Mn5FeGe2 (space group P-4m2), (112) surface by r2SCAN → γ_surf 1.35 J m-2
YRu3P4 (space group P21/c) by r2SCAN+rVV10 → calculated density 7.06 g/cm³, energy relative to competing phases 84 meV/atom, energy of cohesion 5.72 eV per atom, density of states at the Fermi level 0.31 per eV per atom
B2 iron rhodium by r2SCAN → incompressibility 215 GPa
ZrSiSe4 (space group P63/mmc) by r2SCAN+rVV10 → ΔEf -0.85 eV per atom
LiAl(SeO4)2 (space group P-4) by HSE06 → theoretical band gap 6.12 eV
PaIr3B2 (space group P6/mmm) by PBEsol → net magnetization 0.00 μB per atom
CrMoN2 (space group R3m) by HSE06 → theoretical band gap 0.00 eV
CuAl3As2Se2 (space group P-4m2) by r2SCAN → ΔEf -0.68 eV per atom
Bi3NbO5 (space group P-1) by r2SCAN+rVV10 → calculated density 8.25 g/cm³, energy relative to competing phases 67 meV/atom, energy of cohesion 4.94 eV per atom, density of states at the Fermi level 0.09 per eV per atom
Al3CrO6 (space group R-3) by HSE06 → maximum magnetic moment on an individual atom 2.41 μ_B, volume magnetization μ0M 0.00 T, energy change from FM to the most stable non-FM ordering -96 meV per magnetic atom
silver antimony sulfide (space group P21/c) by r2SCAN → incompressibility 27 GPa
Y3In2 (space group P4/mbm) by r2SCAN → volume per atom 29.0 Å³ per atom
Mn2WO5 (space group Immm) by r2SCAN+U → calculated density 5.55 g/cm³, energy relative to competing phases 204 meV/atom
La4W3MoO14 (space group C2/m) by r2SCAN+U → volume per atom 13.7 Å³ per atom
Fr4SnTe4 (102) surface (space group P-421c) by r2SCAN+rVV10 → γ_surf 0.27 J m-2
Ir2FeGa (space group P4/mcc) by r2SCAN → incompressibility 253 GPa